First-principles data

1. (0 0 1)-oriented W₂Ag surface (space group Fmmm), 20.8 Å film: WC (remark: doubtful: it includes the strain energy of another functional's geometry) surface energy 4.0 J/m2
2. (0 1 0)-oriented V₂O₅ surface (space group Pmmn), 11.6 Å film: r²SCAN (remark: doubtful: it includes the strain energy of another functional's geometry) surface energy 0.6 J/m2
3. (11-20)-oriented AgTlSe₂ surface (space group R3m), 8.7 Å film: PBEsol+D3(BJ) (remark: doubtful: it includes the strain energy of another functional's geometry) surface energy 0.5 J/m2
4. (11-20)-oriented TaNbP₂ surface (space group P-6m2), 8.3 Å film: r²SCAN (remark: doubtful: it includes the strain energy of another functional's geometry) surface energy 2.5 J/m2